{"formula": "AlPS4", "sg": "P222", "xc": "r2SCAN+D3(BJ)", "lowest optical phonon at the zone centre (negative if imaginary) [cm⁻¹]": 36.33}
{"formula": "akimotoite (MgSiO3)", "case": "ε = +4.5% along [0001], all other strain components zero", "xc": "DFT (PBEsol)", "theoretical smallest direct gap [eV]": 5.605, "experiment": "unstrained MgSiO3 (enstatite, Pbca): band gap = 8.8 eV (300 K, normal-incidence specular reflectance)"}